r2SCAN meta-GGA gives GaAlSb2 (space group P3m1) a formation energy of -0.24 eV/atom. DFT (PBE) gives PtCoNiSi6 (space group I4mm) a formation energy of -0.43 eV/atom. DFT (PBE) predicts that tetragonal SnInAu2 (space group #123) has a formation energy of -0.07 eV/atom. DFT (PBEsol) predicts that rhombohedral ordered Ge0.25Si0.75O2 (space group #160) has a formation energy of -2.42 eV/atom. SevenNet-l3i5 (machine-learned potential) predicts that epsilon-titanium hydride has a formation energy of -0.49 eV/atom. As measured, it has a formation enthalpy of -144.3 kJ/mol (298.15 K). PW91 predicts that rhombohedral Ga7P3Sb4 (space group #160) (remark: doubtful: it includes the strain energy of another functional's geometry) has a formation energy of -0.20 eV/atom. revPBE gives monoclinic SnTi2Pb3O9 (space group #8) (remark: doubtful: it includes the strain energy of another functional's geometry) a formation energy of -1.85 eV/atom. r2SCAN meta-GGA gives monoclinic SnK2GeBr6 (space group #6) a formation energy of -1.35 eV/atom.